DFT (r2SCAN) run on ZrBr [R-3m], no spin finished: formation enthalpy = -1.2 eV atom⁻¹
DFT (r2SCAN) run on La3RhIr [C2/m] finished: formation enthalpy = -0.7 eV atom⁻¹
r²SCAN+rVV10 run on monoclinic CdAg5Mg2 [C2/m, No. 12] finished: formation enthalpy = -0.1 eV atom⁻¹
r²SCAN+U run on Li12ZnFe3(HPO4)4(PO4)4 [P-1] finished: formation enthalpy = -2.3 eV atom⁻¹
DFT (r2SCAN) run on monoclinic VCaF5 [C2/c, No. 15] finished: formation enthalpy = -3.7 eV atom⁻¹
r²SCAN+rVV10 run on rhombohedral BiSm3O6 [R-3, No. 148] finished: formation enthalpy = -3.1 eV atom⁻¹
DFT (r2SCAN) run on orthorhombic Ti3SbN [Cmcm, No. 63] finished: formation enthalpy = -1.1 eV atom⁻¹
DFT (r2SCAN) run on monoclinic GaZnBaF7 [P2_1/c, No. 14] finished: formation enthalpy = -3.3 eV atom⁻¹